Calculated properties

| Formula | System | Method | Remark | Decadic logarithm of the uptake rate ratio r(W(110))/r(Si3N4) at 150 °C | Decadic logarithm of the uptake rate ratio r(W(110))/r(Si3N4) at 250 °C | Decadic logarithm of the uptake rate ratio r(W(110))/r(Si3N4) at 350 °C |
|---|---|---|---|---|---|---|
| bare W(110) versus amorphous Si3N4 with surface densities of 4.3 nm⁻² NH2 and 4.3 nm⁻² NH | initial uptake of dimethylbis(methylcyclopentadienyl)hafnium after the inhibitor aniline (100 Pa; a layer with a one-molecule gap in each cell wherever it stays), precursor supplied at 10 Pa | transition-state theory on r2SCAN+rVV10 (no better than guessing on published processes) | this method missed its lab check on sticking probabilities; first steps on ideal surfaces, not a film's selectivity; one patch of a glass that a learned potential made; the slab has a lower form; this approach missed its lab check on selectivity; uptake on W(110) may be too high | 9.1 | 8.7 | 8.4 |